Simulation summary

tetragonal Rb2LiCu5Se6 (space group P-4m2, No. 115) was studied in r²SCAN, where its G-modulus equals 10 GPa and its elastic modulus equals 27 GPa.
Within r²SCAN, cubic silicon disulfide (space group I213, No. 199) is found to have a G-modulus of 12 GPa and an elastic modulus of 28 GPa.
Within r²SCAN, cubic Li2PtGe (space group F-43m, No. 216) is found to have a G-modulus of 42 GPa and an elastic modulus of 110 GPa.
orthorhombic GeSi5 (space group Pbam, No. 55) was studied in r²SCAN, where its G-modulus equals 61 GPa and its elastic modulus equals 148 GPa.
Sc2Ti2WIn (space group P4/mmm) was studied in PBEsol, where its G-modulus equals 47 GPa and its elastic modulus equals 122 GPa.
Within r²SCAN, trigonal aluminum monosulfide (space group P-3m1, No. 164) is found to have a G-modulus of 14 GPa and an elastic modulus of 36 GPa.
tetragonal CuBe (space group P4/nmm, No. 129) was studied in PBEsol, where its G-modulus equals 68 GPa and its elastic modulus equals 178 GPa.
monoclinic MgInAlS4 (space group P2/m, No. 10) was studied in r²SCAN+rVV10, where its G-modulus equals 20 GPa and its elastic modulus equals 52 GPa.
tetragonal BaPd2P2 (space group I4/mmm, No. 139) was studied in r²SCAN, where its G-modulus equals 43 GPa and its elastic modulus equals 114 GPa.
Within r²SCAN, o-diphosphorus pentoxide is found to have a G-modulus of 25 GPa and an elastic modulus of 64 GPa. In the lab, P2O5 (amorphous) shows a shear modulus of 12.1 GPa and a Young's modulus of 31.3 GPa (293 K).
Within r²SCAN, tetragonal SrCuBS4 (space group I-4, No. 82) is found to have a G-modulus of 28 GPa and an elastic modulus of 72 GPa.
Within r²SCAN+U, Ni7GeO12 (space group R3) is found to have a G-modulus of 108 GPa and an elastic modulus of 277 GPa.
cubic hafnium oxysulfide (space group P213, No. 198) was studied in r²SCAN+rVV10, where its G-modulus equals 66 GPa and its elastic modulus equals 173 GPa.
Within r²SCAN, trigonal Sc2WC3 (space group P3112, No. 151) is found to have a G-modulus of 168 GPa and an elastic modulus of 402 GPa.
Within r²SCAN, Y5Zn2Bi (space group I4/mcm) is found to have a G-modulus of 32 GPa and an elastic modulus of 82 GPa.
cubic Ag3Sc2V3O12 (space group Ia-3d, No. 230) was studied in r²SCAN, where its G-modulus equals 30 GPa and its elastic modulus equals 81 GPa.
Within r²SCAN, rhombohedral K4MgBi2 (space group R-3m, No. 166) is found to have a G-modulus of 5 GPa and an elastic modulus of 14 GPa.
orthorhombic Cu3GeS4 (space group Pmn21, No. 31) was studied in r²SCAN+rVV10, where its G-modulus equals 33 GPa and its elastic modulus equals 89 GPa.
hexagonal SrZn5 (space group P6/mmm, No. 191) was studied in r²SCAN, where its G-modulus equals 37 GPa and its elastic modulus equals 92 GPa.
Within r²SCAN, tetragonal ZnBe3Se4 (space group I-42m, No. 121) is found to have a G-modulus of 48 GPa and an elastic modulus of 119 GPa.
Within r²SCAN, orthorhombic Ta9Mo2Tc9 (space group Pmmm, No. 47) is found to have a G-modulus of 140 GPa and an elastic modulus of 358 GPa.
Within r²SCAN, orthorhombic GdScWO6 (space group Pna21, No. 33) is found to have a G-modulus of 82 GPa and an elastic modulus of 210 GPa.
Within r²SCAN+rVV10, monoclinic BiSbTe4 (space group Cm, No. 8) is found to have a G-modulus of 11 GPa and an elastic modulus of 28 GPa.
LiTi2Te4 (space group P-3m1) was studied in r²SCAN+rVV10, where its G-modulus equals 24 GPa and its elastic modulus equals 59 GPa.